Simulation summary

Compound	Case	Functional	Mean distance between bonded silicon and chlorine atoms [angstrom]	Shortest non-bonded Cl...Si distance between molecules [angstrom]	min. intermol. Cl-Cl dist. [angstrom]
solid SiCl4	molecular crystal, space group P21/c, 4 formula units per primitive cell, hypothetical packing copied from the Ge analogue	rev-vdW-DF2	2.035	4.01	3.67